When a surface Ti atom (bonded to 7 Si, and to O and C of the adsorbate; level with the adsorbate-free surface's top heavy atom) beside intact adsorbed COS on pristine (001) facet of C54-type TiSi₂ (coverage 0.64 per nm²) is calculated with RPBE ΔSCF on r2SCAN+rVV10 geometries (remark: its lab check passed, but had no case like this; the thin slab distorts; the surface is metastable, as it has a lower form; partly dissociated, with a bond stretched by over 18%), the Ti 2p3/2 relative binding energy (substrate line set to zero) is 0.62 eV.